Calculated properties

Li6Cu4Be5HfSn4S20 (I-4) | r2SCANh | enthalpy of formation -1.0 eV atom⁻¹